DFT results

rev-vdW-DF2 run on surface step Ir(cyclo[CH₂CHCHCHCHCH])(C5H4Me)* → Ir(C5H4Me)* + cyclo[CH₂CHCHCHCHCH]* on Ir(100) (remark: the barrier may be too low, as DFT didn't follow the whole path) finished: length of the breaking Ir-C bond in the transition state = 3.31 angstrom, transition-state imaginary-mode wavenumber with immobile slab atoms, sign dropped = 50 cm⁻¹, transition-state net Bader charge of the adsorbate = -0.35 e, E_ZPE(TS) − E_ZPE(IS) = -0.01 eV